Calculated properties

Formula; Case; Method; Remark; Result
(0001) surface of α-Al₂O₃ with 2.9 HBr per nm² adsorbed on the clean surface; reaction HBr(g) → HBr(surface, split or whole), in-plane supercell area: 1.37 nm2; r²SCAN+rVV10; not checked against measurements; "mean energy change of the reaction on going from zero to this coverage -2.19 eV; average reaction energy from 0.7 per nm² to this coverage -2.17 eV"
dmbd adsorbed on Ru(10-11); dmbd: 2,3-dimethylbutadiene; RPBE//rev-vdW-DF2; the same calculation in rev-vdW-DF2 missed its lab check on binding energies; "Gibbs adsorption energy within the harmonic approximation at 200 °C and 10 Pa 0.32 eV; Gibbs adsorption energy within the harmonic approximation at 300 °C and 10 Pa 0.62 eV; Gibbs adsorption energy within the harmonic approximation at 400 °C and 10 Pa 0.91 eV"
Ru(CO)₃(PF₃)⁺ + CO + 2e⁻ channel in electron ionization of gas-phase Ru(CO)₄(PF₃); -; PBE0-D3(BJ)//ωB97X-D3(BJ); not checked against measurements; 0 K thermochemical threshold energy 9.05 eV
O₃ on hydroxylated β-Ga₂O₃(010) with 5.8 μ1-OH and 5.8 bridging OH per nm²; associative (non-dissociative) adsorption at 0.73 nm⁻²; HSE06-D3//r²SCAN+rVV10; not checked against measurements; binding energy to the surface (negative if bound) -0.17 eV
uncovered W(100) substrate; one impact of a neutral 8 eV He atom, normal incidence, impact parameters 1.45 and 1.70 Å to two top-layer W atoms, slab at 0 K, depth measured from the topmost host atom, positive inward; r²SCAN molecular dynamics; one trajectory, not a mean; "projectile depth d(t = 0.7 fs) -3.17 Å; projectile depth d(t = 4 fs) -2.52 Å; projectile depth d(t = 7.4 fs) -1.87 Å; projectile depth d(t = 10.9 fs) -1.23 Å; projectile depth d(t = 14.9 fs) -0.59 Å; projectile depth d(t = 20.4 fs) -0.03 Å"
baddeleyite-type hafnium(IV) oxide; C-for-O substitution neighboring a C-for-O substitution, C1-symmetry pair on oxygen sites with coordination numbers 4 and 3, Q = 0 e; RPBE at r²SCAN's lattice; -; length of the defect's C-C bond 1.394 Å
the aqueous cleavage of the Si-N bond of Si(OH)3-NHSiF3 (a cluster model of silicon nitride) by OH⁻; 3 further explicit waters, etchant at 1 mol/L, associative path; PBE0-D3(BJ)/SMD//B3LYP-D4; "this method missed its lab check; a lower path may exist; ωB97M-V's Si-N barriers are far below those from measured etch rates"; "Gibbs free energy barrier at 25 °C (largest rise from the reactants or any preceding minimum) 88.4 kJ/mol; log₁₀(k_TST/s⁻¹) per bond (25 °C, [etchant] = 1 M) -2.7"
bilayer of GaSe-type Ga2SSe (Se-Ga-Ga-S from the bottom) on H-MoTe2 sliding from AbA BaaB to AbA CbbC stacking; atomic planes listed from the bottom, A/B/C for anions, layers strained to share one in-plane unit cell; LDA; not checked against measurements; peak interlayer shear stress (out of AbA BaaB stacking) 547 MPa
β-Si3N4(0001) with 6.0 NH2 and 6.0 NH per nm²; "C atom (in C12H30HfN3; bonded to 3 H and C; one of 6 alike) of the adsorbed product of the step N-H* + Hf(NEt2)4 → N-Hf(NEt2)3* + HNEt2, coverage 0.67 per nm²"; HSE06 ΔSCF on r²SCAN+rVV10 geometries; "its lab check passed, but had no case like this; the product may have lower forms"; C 1s BE (vs. E_vac of the adsorbate-free surface, one-point calibration to experiment) 288.85 eV
M-phase (P21/c) HfO₂ (1̄11) film with 6 layers of metal ions and vacuum on both sides; bare, doped with 1 Nb for Hf and 1 N for O per 44 Å² cell, dopants in the middle layers; PBEsol on r²SCAN+rVV10 geometries; not checked against measurements; "solution energy (taking up monoclinic NbON and giving off monoclinic HfO2) 0.559 eV per Nb; magnitude of the doping-induced change in the vacuum-level step 0.05 eV"
gaseous Ir(OAc)2; name: bis(acetato)iridium; r²SCAN-D4//ωB97X-D3(BJ); not checked against measurements; "IP_vert 7.91 eV; ionization energy (adiabatic) 7.72 eV; EA_v 1.03 eV; AEA 1.11 eV; vertical electron detachment energy of the anion 1.28 eV"
Ni_5 on the α-cristobalite SiO₂(101) surface, surface F concentration 4.9 nm⁻²; putative global minimum, unreacted with the surface; rev-vdW-DF2; "the same calculation in r2SCAN+rVV10 missed its lab check; an atom lies within the surface; includes the cost of raising sunken adatoms to the surface"; "per-atom dissociation energy of the supported cluster into isolated adatoms 1.49 eV; dissociation energy for loss of one atom as an isolated adatom 2.04 eV"